{"compound": "tetragonal GaInN2", "space_group": "I-42d, no. 122", "system": "neutral point defect V_Ga, 32-atom cell", "method": "DFT (r2SCAN)", "net spin moment of the cell [μB]": 3, "largest spin moment on one atom [μB]": 0.496}
{"compound": "orthorhombic GeHfO4", "space_group": "Cmmm, no. 65", "system": "point defect N_O (next to 1 Ge and 2 Hf), 6.25% N", "method": "DFT (PBE)", "net spin moment of the cell [μB]": 1, "largest spin moment on one atom [μB]": 0.488}
{"compound": "orthorhombic F9LuSc2", "space_group": "Cmmm, no. 65", "system": "neutral point defect V_F (site 3 of 4), 24-atom cell", "method": "DFT (PBE)", "net spin moment of the cell [μB]": 1, "largest spin moment on one atom [μB]": 0.183}
{"compound": "tetragonal Ag2GaInTe4", "space_group": "I-4, no. 82", "system": "point defect Sn_Ga, 1 in 5", "method": "HSEsol", "remark": "doubtful", "net spin moment of the cell [μB]": 0.998}